Calculated properties

According to r2SCAN ΔSCF, a Ta atom (bonded to 5 N at 1.90 to 2.42 Å; 1.9 Å from the defect's centre; in the electrode's outer plane) at an O vacancy (2.0 Å into the amorphous HfO2 from the electrode's outer plane) in a stack of TaN(001)/a-HfO2/TaN(001) stack with 4.8 extra O atoms per nm² (remark: atoms' shifts narrowly missed their lab check; one small model of the interface; the stack has a lower, rebuilt form; includes a wider rearrangement of the stack; atoms move off their sites) has a Ta 4f CLS vs. the same atom with the defect absent of 0.16 eV.
At the rev-vdW-DF2 level, the band of the rock of CH3 bonded to Si (the highest in wavenumber of 3 such; 3 modes per cell) at the reacting site after the step O-H* + SiMe3(NMe2) → O-SiMe3* + HNMe2 on GaAs(110) passivated with one OH group on every outermost Ga and one H atom on every outermost As (cell covering 1.4 square nanometres) (remark: not checked against measurements; the product may have lower forms) shows an out-of-plane IR intensity per cell of 5.8 km/mol.
At the r2SCAN+rVV10 level, an MFM capacitor at V = 0 (film: Pca21 HfO2 (001), both electrodes: TiN (111) with Ti termination) (8 cation planes thick, rock-salt TiN strained to fit the film, abrupt single-domain model, polarization counted from cubic fluorite, with 1/2 O removed for each outermost cation at its top interface, at the top electrode) (remark: this method missed its lab check; includes any change in the interface's bonding) shows an effective screening length of 0.079 Å.
At the r2SCAN level, an In atom (bonded to 5 O at 2.05 to 2.40 Å) in amorphous indium zinc oxide with an atomic In:Zn ratio of 2:1 (defect-free quenched configuration #5) (remark: such values missed their lab check, which had only other elements; a learned potential made the glass) shows a nuclear quadrupole interaction constant C_Q(¹¹⁵In) of 376 MHz and a quadrupole asymmetry parameter η of 0.47.
At the r2SCAN+rVV10//rev-vdW-DF2 level, H2 adsorbed on Ru(10-15) precovered with 1.8 dmbd per nm² (1.69 nm² cell, dmbd: 2,3-dimethylbutadiene) (remark: the same calculation in rev-vdW-DF2 missed its lab check on clean surfaces; an adsorbed state may be short-lived; it may split as it lands) shows an adsorption energy, with more negative values meaning stronger binding of -0.71 eV.
At the PBEsol level, the band of the O-H stretch of OH bonded to Ga (one mode per cell) at the reacting site before the step O-HfCl3* + H2O → O-HfCl2(OH)* + HCl (earlier: HfCl4 binds at O-H and loses Cl as HCl) on InGaZnO4 (amorphous, surface OH: 6.9 nm⁻²) (cell covering 1.2 square nanometres) (remark: not checked against measurements; one small patch, and a learned potential made the glass; other bonds also changed, which the equation doesn't show) shows an out-of-plane IR intensity per cell of 14 km/mol.
At the spin-polarized r2SCAN+rVV10 on geometries relaxed without spin level, a shorted capacitor of polar (Pca21) ZrO2 (001) between W(110) electrodes (8 cation planes thick, bcc W strained to fit the film, abrupt single-domain model, polarization counted from cubic fluorite, with 1 O removed for each outermost cation at its top interface, at the bottom electrode) (remark: the same calculation in r2SCAN+rVV10 missed its lab check; includes any change in the interface's bonding) shows an n-type Schottky barrier for P away from the electrode relative to P toward it of -0.53 eV.
According to r2SCAN-D4/SMD//B3LYP-D4, the oxidation of the Si-Si bond in the silicon cluster model Si(SiH3)F2-SiH3 by H2O2 in aqueous solution (stepwise oxidation mechanism, 4 additional explicit waters, etchant concentration 1 mol/L) (remark: this method missed its lab check) has a Gibbs free energy barrier at 25 °C (largest rise from the reactants or any preceding minimum) of 24.3 kJ/mol and a log10(k_Eyring/s⁻¹) per bond at 25 °C with 1 mol/L etchant of 8.5.
According to rev-vdW-DF2, MoO2I2* → MoO2I* + I* on Mo(110) precovered with 10.7 NH/nm² (1.12 nm² of surface per periodic cell) (remark: this method missed its lab check on clean surfaces' barriers; the layer rearranges into a higher form than its reference, and a lower one may exist) has an ETS − EIS, with the adsorbed reactant as initial state of 1.05 eV, an Ea,app (from the gas-phase reactant) of -1.95 eV and a TS energy shift, covered minus clean surface, gas-referenced of 3.98 eV.
At the PBEsol level, interstitial Ca (Ca_i) in zirconium silicate in I41/amd (most stable configuration on the diffusion path) (remark: not checked against measurements) shows a relaxation volume (charge state +2, electron reservoir at the VBM) of 16.0 Å^3 and a defect relaxation volume in charge state +2 at EF = E_CBM of 24.2 Å^3.
At the PBEsol ΔSCF on r2SCAN+rVV10 geometries level, a surface O atom (bonded to Zr, and to Zr of the adsorbate; accepting an H bond from O; 0.3 Å above the adsorbate-free surface's top heavy atom) beside the adsorbed product of the step O-Zr(C5H5)(NMe2)2* → O-Zr(C5H5)(NMeCH2)* + HNMe2 (earlier: ZrCp(NMe2)3 binds at O-H and loses NMe2 as HNMe2) on monoclinic ZrO2(-111) hydroxylated to 4.5 bridged OH groups/nm² (at a coverage of 0.75/nm²) (remark: its lab check passed, but had no case like this; the product may have lower forms) shows an O 1s binding energy (referenced to the vacuum level of the adsorbate-free surface, calibrated to one measured line) of 534.18 eV and a ΔBE(O 1s) vs. the substrate peak of -0.65 eV.
According to r2SCAN+rVV10, the band of the O-H stretch of weakly hydrogen-bonded OH bonded to Si (the higher in wavenumber of 2 such; 2 modes per cell) at the reacting site before the step O-H* + HfCp2Me2 → O-Hf(C5H5)2Me* + CH4 on hydroxylated α-cristobalite SiO2(101) (single silanols, 4.9 OH/nm²) (cell covering 1.6 square nanometres) (remark: such values missed their lab check in r2SCAN+rVV10; rough for a hydrogen-bonded group) has an anharmonic wavenumber ν̃_anh (Morse approximation) of 3582 cm⁻¹.
At the PBEsol on r2SCAN geometries level, a recoiling Te atom in antimony telluride (tetradymite-type (R-3m), 3-fold Sb coordination of the PKA, 140 atoms, 0 K, r2SCAN+rVV10 lattice constants, PKA direction [0.93 -1 0.07 -0.01] in four-index hexagonal notation, 36° from the nearest PKA→neighbour bond vector, passing 1.8 Å from the Sb atom 2.4 Å along its path, one run with E_PKA = 8.29 eV) (remark: not checked against measurements) shows a stored defect energy after relaxation of 2.81 eV.
According to PBEsol on HSE06 geometries, a complex of Hf on the Al site and La on the Al site (Hf_Al–La_Al) in sapphire (alumina) (charge 0, spin 1/2, about C3 symmetry, nucleus: Hf with 6 O at 2.06 to 2.11 Å, part of the defect and with the most spin) (remark: hardly checked against measurements for such a metal; the orbital term is left out, and may be large; the isotropic part lacks core polarization) has a Hf-177 isotropic HFCC of 34.5 MHz and a ¹⁷⁷Hf anisotropic hyperfine parameter b (A∥ = a + 2b) of 11.2 MHz.
At the optB86b-vdW level, monolayer MgBr2 on monolayer SnSe2 in antiparallel AbC BaC stacking (stacking notation starts at the bottom, capitals mark anions, common in-plane lattice imposed on the layers) (remark: not checked against measurements) shows a valence band edge referenced to the upper vacuum level of -5.976 eV and a conduction band edge Ec relative to the vacuum level on the upper side of -5.279 eV.
At the BEEF-vdW on rev-vdW-DF2 geometries level, an ordered monolayer of the thiol C11H24OS (R-SH → RS* + ½ H2, R = 11-hydroxyundecyl) on bare Rh(111) (remark: not checked against measurements; a small difference, which magnifies errors) shows an incremental reaction energy per added molecule (4.02 → 4.60 nm⁻², negative if exothermic) of -1.1 eV and an incremental reaction energy per added molecule (4.60 → 5.36 nm⁻², negative if exothermic) of -3.1 eV.
According to rev-vdW-DF2, the band of the N-H stretch of hydrogen-bonded NH bonded to two Si (one mode per cell) at the reacting site after the step N-H* + SiMe3(NMe2) → N-SiMe3* + HNMe2 on (10-10)-oriented β-Si3N4 with 4.5 NH2 and 4.5 NH surface species per nm² (cell covering 1.3 square nanometres) (remark: the product may have lower forms) has a ⟨d⟩ of the stretching bonds of 1.035 Å.
According to HSE06-D3(BJ)//r2SCAN+rVV10 with a ωB97M-V cluster correction, the reaction O-H* + O-Zr(C5H5)(NMe2)2* → (O)2Zr(C5H5)(NMe2)* + HNMe2 (later ligand exchange; following O-H* + ZrCp(NMe2)3 → O-Zr(C5H5)(NMe2)2* + HNMe2; the grafted Zr is bonded to one O of the surface) on Si(100)-(2×1), with one OH and one H on each dimer, and every OH on the same side of the row (1.18 nm² cell) (remark: not checked against measurements; may be largely strain) has an energy of reaction including desorption of the gaseous product of -0.05 eV, a reaction energy excluding product desorption of -0.67 eV and a desorption energy of the gas-phase product of 0.62 eV.
At the r2SCAN level, Y-doped GaSb (F-43m, 5.5×10²⁰ cm⁻³, 3.12% of Ga sites substituted) (periodic array of neutral dopants, at the undoped r2SCAN+rVV10 lattice, a competing form, site symmetry -43m) (remark: not checked against measurements) shows a relative energy ΔE with respect to the lowest-energy configuration of site symmetry 3m of 0.09 eV, a ⟨dNN⟩ around Y of 2.909 Å and an off-centre displacement of yttrium of 0.00 Å.
At the PBEsol ΔSCF on HSE06 geometries level, an O atom (bonded to 3 Al at 1.75 to 1.96 Å; 4.3 Å from the defect's centre; 4.7 Å into the amorphous Al2O3 from the interface) at an O vacancy (charge +2; 3.0 Å into the amorphous Al2O3 from the interface) in a stack of a-ZrO2-coated a-Al2O3 (remark: atoms' shifts narrowly missed their lab check; one small model of the interface; includes a wider rearrangement of the stack; includes this model's interface dipole) shows an oxygen 1s binding energy minus its average over the interior of the amorphous ZrO2 lacking the defect of 1.31 eV, an O 1s core-level shift in the initial-state approximation, relative to the average for atoms inside the amorphous ZrO2 in the absence of the defect of 0.23 eV and an O 1s binding energy shift arising from final-state effects, relative to the average line inside the amorphous ZrO2 in the absence of the defect of 1.08 eV.
At the RPBE ΔSCF on r2SCAN+rVV10 geometries level, a surface Co atom (bonded to 9 Co, and to O of the adsorbate; 0.1 Å above the adsorbate-free surface's top heavy atom; one of 4 alike) beside the adsorbed product of the step O2 → O* + O* (O2 dissociates at its O-O bond) on adsorbate-free Co (0001) facet (at a coverage of 1.19/nm²) (remark: its calibration, in a metal, may not carry over; the product may have lower forms; about the mean of a spin-split line) shows a Co 2p3/2 core-level binding energy (CLBE, Fermi-level reference, aligned to one measured peak) of 778.34 eV.
At the r2SCAN level, titanium nitride in Fm-3m (pure shear stress on the (111) plane in the [11-2] direction) shows a strain energy at 1.4% shear strain of 1.3 meV atom⁻¹, a strain energy at 3.5% shear strain of 8.0 meV atom⁻¹, a strain energy at 7% shear strain of 31.6 meV atom⁻¹, a strain energy at 10.5% shear strain of 70.2 meV atom⁻¹ and a strain energy at 14% shear strain of 122.7 meV atom⁻¹.
At the RPBE//rev-vdW-DF2 level, the reaction HF* + O* → OH* + F* on Al/Cu-terminated θ-CuAl2(101) (remark: not checked against measurements) shows a reaction energy with each species adsorbed separately of -1.11 eV.
According to PBEsol, Σ3 (111)[1-10] symmetric tilt grain boundary of CsCl-structured RuAl with substitutional Ag on Ru sites (boundary loaded with 1.62 solute atoms per nm²) (remark: not checked against measurements; the solute's site lies off the boundary plane) has a segregation energy at the most favorable site relative to the corresponding bulk RuAl site, negative if segregating of 0.24 eV.